Computed values

| crystal | case | theory | remark | result |
|---|---|---|---|---|
| near-interface interstitial H atom in the SiO2-on-GaN(1-100) stack | distance 1.3 Å into GaN from interface 2, bonding: 1 N at q = +1, 3 Ga at q = -1 | HSE06 hybrid DFT | one site in one model; a metastable level; the H stays a proton, with its electrons on the stack's own atoms; this method missed its lab check | +1/0 CTL relative to the GaN VBM 3.11 eV; trap depth below the GaN conduction band edge, +1/0 transition 0.10 eV; defect level (+1/0) above EV of a-SiO2 4.38 eV; E_CBM(a-SiO2) − ε(+1/0) 3.09 eV |
| O on N's site with added H near the interface of Si3N4 on the polar faces of GaN | 3.9 Å inside GaN from interface 1, Si3N4/GaN on the (0001) Ga face | HISS | one site in one model; the same calculation in HSE06 missed its lab check | +2/0 CTL relative to the GaN VBM 2.51 eV |